Simulation summary

crystal, system, theory, "TS bond distance Ge-Si, shorter of the two bonds formed in the reaction [Å]", "distance between Ge and Si at the transition state, the longer of two bonds the reaction forms [Å]", d(Ge–Ge) at the TS (bond cleaved) [Å], lower bound on the imaginary vibrational wavenumber of the transition state [cm-1]
"clean strained Si(001)-(2×1), ε_∥ = −1.5%", "reaction Ge2H6(g) → GeH3* + GeH3* (dissociative adsorption; the two halves go to facing atoms of two dimer rows) at whichever two nearby dimer atoms give the lowest path (bare Si and bare Si), 2.29 nm² supercell", r2SCAN+rVV10, 2.80, 3.04, 2.58, 114
clean Ge(001)-2×1 terminated by a monolayer of Si, "reaction Ge2H6(g) → GeH3* + GeH3* (dissociative adsorption; the two halves go to facing atoms of two dimer rows) at whichever two nearby dimer atoms give the lowest path (bare Si and bare Si), 2.56 nm² supercell", r2SCAN+rVV10, 2.72, 3.16, 2.61, 117